DFT results

| compound | space group | method | result |
|---|---|---|---|
| intermetallic CaMgAu | Pnma | r2SCAN | bulk modulus 54 GPa |
| CsTlSiSe3 | C2/m | r2SCAN+rVV10 | electrons' distance to the next band at their edge 1.23 eV; holes' least distance to the next band, among the states near their edge 0.11 eV; hole mass in the lightest direction 0.89 mₑ; hole mass in the heaviest direction 3.81 mₑ; distance from the holes' edge to the other spin's 0.00 eV; holes' distance to the next band at their edge 0.26 eV |